First-principles data

Calculations on AlLa2O6Rh in R-3 with a fit to the RPA's screening (on r2SCAN's bands) yield a screening parameter μ of 1.50 Å⁻¹.

Calculations on CeRb2S3 in C2/m with r2SCAN+rVV10 yield a volume per atom of 30.0 Å³ per atom.

With r2SCAN+U, we obtain for Ga2Ni7O10 in P2_1/m a ρ of 6.52 g cm⁻³ and a decomposition energy ΔE_d (compound minus competing phases) of 26 meV/atom.

With r2SCAN+rVV10, we obtain for Ba2N4Ru in Pnma a shear modulus of 36 GPa and an E-modulus of 93 GPa.

With r²SCAN, we obtain for CoGeNi6 in Fm-3m a site magnetic moment (max.) of 2.13 μB, a magnetisation μ_0M of 0.67 T, an absolute spin polarisation at the Fermi level of 66 % and an energy of the lowest non-ferromagnetic order relative to the ferromagnetic state of 26 meV per magnetic atom.

With r²SCAN, we obtain for Mg32S6Se25Te(11-20) in R3m a surface energy of 0.56 J/m^2.

With r²SCAN, we obtain for CdF6Zn2 in P4_2/mnm a ρ of 5.18 g cm⁻³, a decomposition energy ΔE_d (compound minus competing phases) of 24 meV/atom and a crystal binding energy relative to isolated atoms of 3.54 eV/atom.

Calculations on Tm2InSi2 in P4/mbm with r²SCAN yield a volume per atom of 20.7 Å³ per atom.

Calculations on CaO32SSc7V7(20-1) in Cm with r²SCAN yield a surface energy of 0.64 J/m^2.

Calculations on Sr5RuO8 in Pbam with a learned potential, on slabs that it relaxed and DFT didn't yield a Wulff-averaged surface energy from slabs optimized by a machine learning interatomic potential without DFT relaxation of 0.83 J/m^2, a fractional contribution of the dominant facet family to the Wulff surface area, using MLFF-relaxed rather than DFT-relaxed slabs of 43 %, a Wulff shape flatness (MLIP-relaxed slabs, no DFT relaxation) of 1.14, a Wulff shape elongation (MLIP-relaxed slabs, no DFT relaxation) of 1.09 and a sphericity of the equilibrium crystal shape from slabs relaxed with a machine-learning potential rather than DFT of 0.89.

With r2SCAN+U, we obtain for the (110) surface of MoTeO6 in C2/c (on: cation) (remark: with the H2O split) a H2O adsorption energy (ΔE_ads) at a cationic metal or metalloid center of -1.56 eV and a H2O adsorption energy minus NH3 adsorption energy on a metal/metalloid cation of 0.18 eV.

With r²SCAN, we obtain for Ru3Zn in P-3m1 a ρ of 11.26 g cm⁻³, a crystal binding energy relative to isolated atoms of 5.10 eV/atom and a density of states at the Fermi level of 0.761 per eV per atom.

Calculations on GaMg2NaTe4 in I-42m with r2SCAN+rVV10 yield a ρ of 4.05 g cm⁻³, a decomposition energy ΔE_d (compound minus competing phases) of 29 meV/atom and a crystal binding energy relative to isolated atoms of 3.07 eV/atom.

Calculations on Ag3AuO16Sc4Zn8 in P-3m1 with r²SCAN (remark: or more) yield a m_h* along the heaviest direction of 50 m₀.

Calculations on As3Ga5S3 in Pmm2 with r2SCAN+rVV10 yield a ΔH_f of -0.59 eV/atom.

With DD-r2SCANH with spin-orbit coupling, we obtain for O8TeWZr in C2 an excess of the smallest direct bandgap over the fundamental bandgap at the DD-r2SCANH level of 0.16 eV.